Computed values

Crystal, Symmetry, System, Theory, Remark, Result
single Ta atom on unsupported 1H-phase WS2 monolayer with one W atom removed, -, -, HSE06+rVV10 on r2SCAN+rVV10 geometries, the same calculation in r2SCAN+rVV10 missed its lab check, "binding energy at the global-minimum site with respect to the free atom, positive if bound 16.43 eV; energy change from an adatom on the pristine sheet to the most stable site -14.26 eV"
hcp Ru(0001) / L12 Ni3Si(111) junction, -, "written bottom/top, 13:4 surface unit cells matched, mismatch strain up to 0.2%, each crystal twisted by 14° from the previous one (close-packed rows)", r²SCAN, an idealized interface, "electrons lost per unit area by the lower Ru (Bader analysis, negative if gained) -0.4 e/nm²; net Bader charge per unit area on the top Ni3Si 0.4 e/nm²"
the reaction Al(Me-amd)(CH3)2* → Al(Me-amd)(CH3)* + CH3* on Al/Co-terminated CoAl(110), -, "Me-amd: N,N'-dimethylacetamidinate", harmonic transition-state theory on optB88-vdW//rev-vdW-DF2, the same calculation in rev-vdW-DF2 missed its lab check on barriers; a bond is so stretched that an adsorbate may be little more than its pieces, log10 of the forward rate constant in s⁻¹ at 200 °C 10.9; log10 of the forward rate constant in s⁻¹ at 300 °C 11.4; log10 of the forward rate constant in s⁻¹ at 400 °C 11.7
reaction NH3* + F* → NH2* + HF* on Rh(111) precovered with 6.0 N per nm², -, cell cross-section 1.01 nm^2, r2SCAN+rVV10//rev-vdW-DF2, not checked against measurements; the layer rearranges into a lower form than its reference; the layer has a lower arrangement that the search missed; the slab's lower magnetic state isn't used, reaction energy for separately adsorbed reactants and products 0.57 eV
the gas-phase reaction CoCp(C2H4)2 → Co(C2H4)2 + Cp, -, -, a collision-limit estimate on CCSD(T)//PBE0-D3(BJ), not checked against measurements; a large T1 diagnostic; the program warned about an electronic state, log₁₀ of the upper-bound high-pressure-limit rate coefficient in s⁻¹ at 200 °C -17.4; log₁₀ of the upper-bound high-pressure-limit rate coefficient in s⁻¹ at 300 °C -10.8; log₁₀ of the upper-bound high-pressure-limit rate coefficient in s⁻¹ at 400 °C -6.2
gaseous SF5, -, name: sulfur pentafluoride, binary-encounter-Bethe (BEB) theory on Hartree-Fock orbitals with an ωB97M-V threshold, not checked against measurements, ionization rate constant Kiz for Maxwellian electrons at Te = 2 eV 1.6e-17 m³/s; ionization rate constant Kiz for Maxwellian electrons at Te = 3 eV 2e-16 m³/s; ionization rate constant Kiz for Maxwellian electrons at Te = 5 eV 2.3e-15 m³/s; ionization rate constant Kiz for Maxwellian electrons at Te = 10 eV 2.2e-14 m³/s
alpha-Al2O3, R-3c, Al-site Ce, HSE, less sure for a partly filled d or f shell; the host's gap may be too narrow; not checked against measurements, ε(0/+1) − Ev 3.84 eV; donor ionization energy (0/+1) 4.27 eV
"polar orthorhombic (space group No. 29) Hf0.5Zr0.5O2 with Y on 6.25% of cation sites, compensating V_O on 1.56% and uncompensated V_O on 1.56% of O sites", -, "fully relaxed, one Hf15Zr15Y2O62 special quasirandom structure (SQS), single-domain, x_1 along the long axis and x_3 along P, with P referenced to fluorite", GGA-PBEsol, not checked against measurements, stiffness tensor element c11 352 GPa; stiffness tensor element c22 364 GPa; stiffness tensor element c33 355 GPa; stiffness tensor element c23 124 GPa; stiffness tensor element c13 114 GPa; stiffness tensor element c12 144 GPa
amorphous InGaZnO4 quenched at 3 K/ps, -, "O atom (bonded to 1 In and 3 Ga; to 1 In and 2 Ga without the defect; 2.40 Å from the defect) at interstitial H (charge -1; as H on metal; nearest metals Ga at 1.7 Å, Zn at 1.8 Å, Ga at 2.5 Å, In at 2.9 Å and In at 3.2 Å)", r²SCAN, such values missed their lab check; a learned potential made the glass; usually not the lowest form at this charge, ¹⁷O quadrupole coupling C_Q (eQV_zz/h) -3.68 MHz; EFG asymmetry parameter η 0.55
"one Hf atom on free-standing monolayer 1T-PtSe2 with two Se vacancies, one in each face and as close as they can be", -, -, r2SCAN+rVV10, not checked against measurements; a trap on the path costs more to leave, trans-sheet penetration energy barrier measured from the as-landed position 1.06 eV
the gas-phase reaction BBr → B + Br, -, -, PBE0-D3(BJ), not checked against measurements, DH_298 (bond dissociation enthalpy) 427.7 kJ/mol; ΔS of reaction at T = 298 K and p = 1 bar 104 J/(mol K)
α-Si3N4, P31c, Mg at an interstitial site, G₀W₀@r2SCAN + r2SCAN relaxation energies, a lower state may be missing; the host's gap may be too narrow; not converged with the cell's size; not checked against measurements, ε(0/+2) − Ev 4.73 eV